[GW (G₀W₀@r2SCAN)] CoF6Ge in R-3: computed band gap Eg = 6.60 eV